Simulation summary

According to LDA, Au3AgC4N4S4 in Pm (remark: doubtful: it includes the strain energy of another functional's geometry) has an enthalpy of mixing ΔH_mix from the Pnnm end members AgCNS and AuCNS of 4.025 meV per atom.